wurtzite magnesium telluride, (10-10) surface plane, 15.8 Å thick film
functional: PBE
calculated direct band gap: 2.486 eV
expt.: bulk MgTe (β, wurtzite, P63mc): band gap 3.49 eV (direct)

Ga2AlPAs2 (P3m1), (11-20) surface, 10.0 Å film
functional: PBE
calculated direct band gap: 1.254 eV